Calculated properties

r2SCAN gives W at the Σ3 (111)[1-10] symmetric tilt grain boundary (coherent twin) in fcc Rh (substituting for Rh, 1.33 solute atoms per nm²) a shortest W-Rh distance of 2.66 Å, a Bader charge of the W solute of 1.18 e and an expansion normal to the boundary, relative to the clean one of 0.01 Å.